| Crystal | Space group | Case | Theory | Remark | Result |
|---|---|---|---|---|---|
| Al2O3 on In0.5Ga0.5As(001) (As-term.) | - | As atom (bonded to 1 As at 2.55 Å, 1 Ga at 2.59 Å and 1 In at 2.76 Å; 0.0 Å from the defect's centre; 0.9 Å into the In0.5Ga0.5As from the interface) at an As dangling bond (backed by one Al, one Ga and one In) (charge +1; 0.9 Å into the In0.5Ga0.5As from the interface) in a stack | PBEsol ΔSCF on HSE06 geometries | atoms' shifts narrowly missed their lab check; one small model of the interface; the alloy is an ordered stand-in; atoms move off their sites; the defect has rebonded away from its first site | As 3d core-level shift (CLS) referenced to the same atom in the defect-free cell -0.01 eV; initial-state As 3d binding energy shift relative to the same atom in the defect-free structure 0.45 eV; final-state relaxation contribution to the As 3d BE shift vs. the same atom with no defect -0.46 eV |
| monoclinic HfO2 | P21/c | Y on Hf's site, charge +1, spin 1, about C1 symmetry, nucleus: O with 3 Hf at 2.09 to 2.25 Å and 1 O at 2.38 Å, 3.87 Å from the atom with the most spin | r2SCAN on HSE06 geometries | a lower, rearranged state exists; in a test radical the isotropic part was over 25% off the all-electron value | a_iso(¹⁷O) -33.1 MHz; electron–nuclear dipolar coupling constant T for ¹⁷O (A∥ = A_iso + 2T) -33.8 MHz |